Simulation summary

## monoclinic gallium(III) oxide, zinc-on-gallium substitution, charge state q = -1, on a Ga lattice site with tetrahedral coordination
DFT-r2SCAN results
Zn displacement from the ideal lattice site: 0.01 angstrom

## zinc-blende CdTe (F-43m), Zn on Cd's site, neutral
DFT-r2SCAN results
remark: a lower structure may have been missed; this charge state may not be the stable one
Zn displacement from the ideal lattice site: 0.01 angstrom